Calculated properties

CsAuZnSe2 (space group C2/m, monoclinic), point defect V(Zn) (q = 0), supercell size: 30 atoms
functional: B1WC
theoretical widest band gap in the vicinity of the Fermi level: 2.078 eV
total magnetic moment per cell: 2 μB
maximum local spin moment: 0.235 μB

stannite Cu2CdSnSe4 (space group I-42m), P substituting for Se, 1 in 16
functional: HSE
theoretical widest band gap in the vicinity of the Fermi level: 0.539 eV
theoretical energy of the lowest unoccupied state relative to the highest occupied state: 0.000 eV
expt.: undoped Cu2CdSnSe4 (tetragonal, I-42m): band gap 0.89 eV

K2NiF4-type Ca2SiO4
functional: revPBE0
theoretical widest band gap in the vicinity of the Fermi level: 6.989 eV
theoretical energy of the lowest unoccupied state relative to the highest occupied state: 6.989 eV

chalcopyrite CuGaTe2 (space group I-42d), Al substituting for Cu, 1 in 8
functional: HSE
theoretical widest band gap in the vicinity of the Fermi level: 0.967 eV
theoretical energy of the lowest unoccupied state relative to the highest occupied state: 0.000 eV
expt.: CuGaTe2 (I-42d): band gap 1.24 eV (300 K, p-type)

Ga2B2P3Sb (space group P1, triclinic)
functional: GGA-PBEsol
theoretical widest band gap in the vicinity of the Fermi level: 0.375 eV
theoretical energy of the lowest unoccupied state relative to the highest occupied state: 0.375 eV

Zn2Si3O8 (space group C2/m), neutral Si interstitial, 39-atom cell
functional: DD-r²SCANH
theoretical widest band gap in the vicinity of the Fermi level: 4.061 eV
theoretical energy of the lowest unoccupied state relative to the highest occupied state: 4.061 eV

HfSnGe2O8 (space group Cmmm), N substituting for O (next to 2 Ge and 1 Hf), 1 in 32
functional: HSE
theoretical widest band gap in the vicinity of the Fermi level: 3.315 eV
theoretical energy of the lowest unoccupied state relative to the highest occupied state: 3.315 eV
total magnetic moment per cell: 1 μB
maximum local spin moment: 0.739 μB

Mg2SiO4 (space group P-3m1, trigonal), point defect Rh(Mg) (site 1 of 2), 1 out of 12
functional: LDA
theoretical widest band gap in the vicinity of the Fermi level: 1.722 eV
theoretical energy of the lowest unoccupied state relative to the highest occupied state: 0.000 eV
expt.: undoped Mg2SiO4 (forsterite, Pnma): band gap 7.8 eV

BaLa2O4 (space group Cmcm), P substituting for O (next to 2 Ba and 2 La), 6.25% P
functional: HISS
remark: doubtful
theoretical widest band gap in the vicinity of the Fermi level: 1.695 eV

sodalite-type Ca4Al6O13, point defect Nb(Al), 1 out of 12
functional: B3LYP
theoretical widest band gap in the vicinity of the Fermi level: 3.858 eV
theoretical energy of the lowest unoccupied state relative to the highest occupied state: 1.985 eV

CdGeTeO6 (space group P312), neutral Cd interstitial, 27-atom cell
functional: HSE
theoretical widest band gap in the vicinity of the Fermi level: 1.830 eV
theoretical energy of the lowest unoccupied state relative to the highest occupied state: 1.598 eV

Hf3ZrO8 (space group C2/m, monoclinic)
functional: DD-RSH-CAM
theoretical widest band gap in the vicinity of the Fermi level: 6.779 eV
theoretical energy of the lowest unoccupied state relative to the highest occupied state: 6.779 eV